Computed values

At the PET-OMat-S (machine-learned potential) level, orthorhombic CoNiAg₁₄ (Cmmm, No. 65) shows a speed of sound (shear waves, polycrystal) of 1.616 km s⁻¹ and a θD from elastic constants of 211.2 K.

According to PET-MAD-S 1.6 (machine-learned potential), tetragonal Ti₂Rh₈Zn₃InGa₂ (I4/mmm, No. 139) has a speed of sound (shear waves, polycrystal) of 2.675 km s⁻¹ and a θD from elastic constants of 368.9 K.